DFT results

According to transition-state theory on r²SCAN+rVV10, W/Al(111) (single adatom, 1.5% biaxial tensile strain) (remark: not checked against measurements; the prefactor is assumed, and may be tenfold off) has a single-path rate of place exchange between adatom and surface atom at 25 °C of 4.4e+10 s⁻¹ and a single-path rate of place exchange between adatom and surface atom at 100 °C of 1.5e+11 s⁻¹.
According to transition-state theory on RPBE, a single W adatom on Cu(111) with Ru in a quarter of its top layer (remark: not checked against measurements; the adatom is metastable, as it's lower once it enters or rearranges the surface; the slab's magnetism may be an artefact; the added element's arrangement is assumed; the prefactor is assumed, and may be tenfold off) has a single-path rate of place exchange between adatom and surface atom at 25 °C of 0.068 s⁻¹, a single-path rate of place exchange between adatom and surface atom at 100 °C of 54 s⁻¹, a single-path rate of place exchange between adatom and surface atom at 250 °C of 120000 s⁻¹ and a single-path rate of place exchange between adatom and surface atom at 400 °C of 9.2e+06 s⁻¹.